Computed values

* reaction CH<sub>3</sub>CH(CH<sub>2</sub>)CH<sub>3</sub>(a) → CH<sub>3</sub>C(CH<sub>2</sub>)CH<sub>3</sub>(a) + H(a) on Al-terminated γ-TiAl(110): optB88-vdW//rev-vdW-DF2 (remark: not checked against measurements) reaction energy E<sub>rxn</sub>, non-interacting separate adsorbates -0.12 eV
* the gas-phase dissociation AlMe(NEtMe)⁻ → AlMe + NEtMe⁻: ωB97M-V//ωB97X-D3(BJ) (remark: not checked against measurements) fragmentation energy at 0 K 2.70 eV